Computed values

WHfO₅ in Pmn2₁, biaxial ε∥ = -1%, (100) plane
functional: DFT (PBE)
strain energy per atom: 3.109 meV/atom
half-trace of the in-plane stress tensor (compression negative): -3.219 GPa

SnCo₂Si in Imm2
functional: DFT (PBE)
atomic volume: 15 Å3/atom

GeSiO₄ in C2
functional: optB88-vdW
enthalpy of formation: -2.1 eV atom⁻¹

Mo₂WTa in Cmm2
functional: DFT (PBEsol)
density of states within about 0.2 eV of the Fermi energy: 0.433 states/eV per atom
mean Fermi speed: 7.097 10⁵ m/s
directionally averaged bare plasma frequency: 6.961 eV
orientationally averaged ρλ figure of merit: 8.989 10⁻¹⁶ Ω m²

Ta2Nb3N5 in P-6m2, +0.8% biaxial strain in the (0001) plane
functional: PET-OMat-S (machine-learned potential)
strain energy per atom: 3.138 meV/atom
half-trace of the in-plane stress tensor (compression negative): 5.657 GPa

B1 LiCl
functional: r²SCAN+D3(BJ)
enthalpy of formation: -2.2 eV atom⁻¹
lab value: formation enthalpy -408.9 kJ/mol

smithsonite (ZnCO₃) in R-3c
functional: DFT (PBE)
theoretical lowest direct bandgap: 4.487 eV

HfZrTi2Ge2Si6 in C2
functional: SCAN
density of states within about 0.4 eV of the Fermi energy: 0.339 states/eV per atom

BiPtHo in P4₂/mmc
functional: DFT (PBEsol)
density of states within about 0.2 eV of the Fermi energy: 1.460 states/eV per atom
DOS spin polarization near EF: -73.32 %
highest spin magnetic moment among all atomic sites: 3.496 μB

Zn₃CdS₄ in P3m1, under uniaxial strain of +2.4% in the [0001] direction
functional: DFT (PBE)
lattice parameter a: 3.896 angstrom
lattice parameter c: 13.28 angstrom
density ρ: 4.157 g/cm^3
average nearest-neighbor distance: 2.400 angstrom
minimum first-shell coordination distance d_min of Cd: 2.514 angstrom
longest Cd–X distance (X = first-shell neighbor): 2.582 angstrom

NbZr₅ in Pmmm
functional: DFT (PBE)
enthalpy of formation: 0.1 eV atom⁻¹

GeSn₂N₄ in I-42d, at 4 GPa
functional: HSE06@PBE
theoretical band gap: 1.6 eV